## LaPb2SbO6 [R-3]
r2SCAN meta-GGA results
effective mass of conduction electrons within the a–b plane: 0.53 m0
electron m* (∥ c): 0.38 m0